Calculated properties

compound & symmetry & system & method & density of states within about 0.2 eV of the Fermi level [states/eV per atom] \\
\hline
HfTaTe4 & P2/m & sheet, 3 ML & optB88-vdW & 0.527 \\